First-principles data

compound, system, theory, remark, result
gas-phase reaction PtF4 → PtF3 + F, -, a collision-limit estimate on r2SCAN-D4//PBE0-D3(BJ) with Lindemann falloff, not checked against measurements; spin-orbit coupling is treated only roughly, "common logarithm of an upper bound to k in s⁻¹ at 300 °C, N₂ bath gas at 100 Pa -15.0"
"In-Ga-Zn oxide (amorphous, 10:1:1 metal atomic ratio)", "O atom (bonded to 3 In and 1 Zn; 3.08 Å from the defect) at an O vacancy (charge 0; the missing O was bonded to 3 In; nearest metals In at 1.3 Å, In at 1.9 Å, In at 2.5 Å, In at 3.6 Å and In at 3.6 Å)", r²SCAN, not checked against measurements; a learned potential made the glass; includes a lasting rearrangement of the glass; with the core hole its sign may differ, "O 1s BE shift (initial state only) vs. mean O BE of the defect-free film 0.46 eV; O 1s binding energy shift in the initial-state approximation, relative to the same atom without the defect 0.25 eV"